DFT results

| Crystal | Case | Method | Remark | Result |
|---|---|---|---|---|
| Cu(111) (clean surface) | reaction Si(nBu)(OH)3 → C4H11O3Si* + H* (by O-H scission; Si(nBu)(OH)3 = butyltrihydroxysilane), in-plane cell area 0.88 nm², pressure of the gas 10 Pa | transition-state theory on optB88-vdW//r²SCAN+rVV10 | r2SCAN+rVV10 missed its lab check on sticking probabilities; crowded by its periodic images | Arrhenius activation energy of the surface reaction starting from the adsorbed state at 250 °C 0.86 eV; log10(k/s⁻¹) from the adsorbed state at 250 °C 4.1; log10 of the back-reaction rate constant in s⁻¹ at 250 °C 3.5; base-10 logarithm of the reactive sticking coefficient, 250 °C -4.9 |
| a-InGaZnO4 | In atom (with a share of the trapped electrons; neighbours O at 2.07, 2.18 and 2.38 Å; nearest metal Ga at 2.81 Å; 4.03 Å from the defect) at an O vacancy holding one H (charge -1; as H on metal; the missing O was bonded to 3 In and 1 Zn; nearest metals In at 2.1 Å, Zn at 2.3 Å, In at 2.5 Å, In at 2.8 Å and Ga at 3.0 Å) | LAK ΔSCF on r²SCAN geometries | not checked against measurements; a learned potential made the glass; it may ionize in a larger cell; metals trap two of the electrons, and in HSE06 such forms are almost never as stable as charge +1; includes a lasting rearrangement of the glass; without the cell's charged background, about 0.2 eV higher per unit of positive charge | core-electron binding energy shift ΔCEBE of In 3d from the In mean in the defect-free film -0.49 eV |